DFT results

Formula, Method, Remark, Result
PtO2 on WSeS, r2SCAN+rVV10 with HSE06 band edges, this method failed a lab check: barrier for holes, hole barrier from the lower sheet into the upper 2.26 eV
film of BeO(101̄0) on BeAl₂O₄(100), r2SCAN+rVV10, -, work of separation 2.94 J/m²; shortest distance across 1.64 Å; interface dipole -0.337 eV
film of Al(100) on Cu₃TaTe₄(100), r2SCAN+rVV10, this method failed a lab check: work of separation, work of separation 0.793 J/m²
Fm-3m Ir(111) on Pnma CuSbS2(001), r2SCAN+rVV10 with HSE06 band edges, this method failed a lab check: a barrier's change between two metals on one substrate, electron barrier 0.613 eV; hole barrier 1.03 eV
film of BaNbO₃(110) on CaO(100), r2SCAN+rVV10, -, shortest distance across 1.94 Å; interface dipole 2.01 eV
Al0.125Ga0.875As0.5625Sb0.4375/In0.4375Ga0.5625As on InP(001), HSE06+SOC, -, electron barrier from the first layer into the second -0.490 eV; hole barrier from the first layer into the second 0.274 eV; calculated first layer's gap 0.843 eV; calculated second layer's gap 0.627 eV
Pd(111) deposited on ZrO2-terminated BaZrO₃(001), r2SCAN+rVV10 with HSE06 band edges, -, electron barrier 2.32 eV
film of Hf(0001) on Pd₃B(010), r2SCAN+rVV10, -, work of separation 4.46 J/m²; shortest distance across 2.64 Å; contact potential 0.200 eV
film of PtCoO₂(011̄2) on monoclinic ZrO₂(111̄), r2SCAN+rVV10, this method failed a lab check: work of separation, work of separation 1.70 J/m²
film of orthorhombic BaTiO₃(100) on Ba₂CaWO₆(001), r2SCAN+rVV10, -, work of separation 2.91 J/m²; shortest distance across 1.83 Å; interface dipole 2.59 eV
bilayer TiGeTe, r2SCAN+rVV10, this method failed a lab check: work of separation, work of separation 0.460 J/m²
NbRuSb(110) on top of Y₃TaO₇(100), r2SCAN+rVV10 with HSE06 band edges, -, valence offset (film less substrate) 3.23 eV; conduction offset (film less substrate) -0.847 eV